Simulation summary

IrCo2AgAl4 (R-3m) by HSE → D(E) averaged from about 0.2 eV below to about 0.2 eV above EF 0.514 states/eV per atom
trigonal Ti₆Sn₂O (P3̄m1), neutral interstitial O, 27 atoms per supercell by HSE → D(E) averaged from about 0.4 eV below to about 0.4 eV above EF 0.520 states/eV per atom
tetragonal La₂PoTe (P4/mmm) by r²SCAN → D(E) averaged from about 0.4 eV below to about 0.4 eV above EF 0.697 states/eV per atom, mixing enthalpy with respect to Fm3̄m LaPo and Fm3̄m LaTe 7.558 meV/atom
PbSn2HgTe4 (Pmmm), Sb substituting for Sn, 1 in 8 by r²SCAN (remark: doubtful: the cells may differ in a second way, such as a distortion that only some of them made, so their differences needn't come from the stated change) → mean distance between the dopant and its 6 nearest neighbours 3.165 Å
ZrV3C4 (R-3m), (11-20) surface, 4.5 Å film by r²SCAN+SOC (remark: doubtful: it includes the strain energy of another functional's geometry) → specific surface energy 3.14 J m⁻²
Mg2Pt9Sb (P4/mmm), neutral Mg vacancy, 24-atom cell, from the pure elements by HSE (remark: doubtful: it includes the strain energy of another functional's geometry) → energy of formation 3.80 eV
Fe2Al (I41/amd) by LDA → calculated energy gap 0.00 eV
monoclinic InGaAl₂N₄ (Pm) by r²SCAN → calculated largest energy gap near the Fermi level 2.169 eV, calculated energy gap between occupied and unoccupied states 2.169 eV